DFT results

compound; symmetry; case; method; calculated E_gap [eV]
(101) Al2 Co3 Mo1 surface; P4/mmm; 7.9 Å thick film; HSE; 0.00
Ta5Co; C2/m; (100) surface, 19.2 Å film; HSE; 0.00
(10-11) Pt3 Ru2 surface; R-3m; 4.7 Å thick film; optB88-vdW; 0.00
CuSn4; Ccce; -; revTPSS; 0.00